Simulation summary

| crystal | case | method | remark | surface stress f_xx (x along the 7.16 Å cell edge, tensile > 0) [N/m] | surface stress σ_s perpendicular to the 7.16 Å cell vector (negative if compressive) [N/m] | absolute value of the shear surface stress τ_xy with x parallel to the 7.16 Å lattice vector [N/m] |
|---|---|---|---|---|---|---|
| free-standing Hf₀.₅Zr₀.₅O₂ slab (parent phase: tetragonal P42/nmc, orientation: (101), cation layers: 2) | indices defined for lattice constants 3.6, 3.6, 5.2 Å, hafnium and zirconium occupying alternate planes, double-sided adsorption with 4 H₂O per side in a 45 Å² cell | r2SCAN+rVV10 | not checked against measurements | -1.04 | 1.43 | 0.00 |